Calculated properties

When the etch step (*O)SiF3 + CH3F(g) → *OCH3 + SiF4(g) (CH3F breaking the last Si-O back bond; once the site has reacted with 2 HF) on amorphous SiO2 surface with 4.1 fluorine atoms per square nanometer (Si site, reactant r(Si-F) = 1.56, 1.57, 1.57 Å and r(Si-O) = 1.60 Å, rupture of the 1.60 Å bond, A_cell = 1.45 nm²) is calculated with r2SCAN+rVV10 (remark: one edge is a state of the slab's back; one patch of a glass that a learned potential made; one site of one small amorphous model; the surface is metastable, as it has a lower form), the slab valence band maximum (VBM) including surface states, relative to vacuum, before reaction is -8.70 eV, the E_LUMO − E_vac of the slab before reaction is -2.14 eV and the highest occupied orbital energy ε_HOMO of the slab relative to E_vac (post-step, any volatile product removed) is -8.03 eV.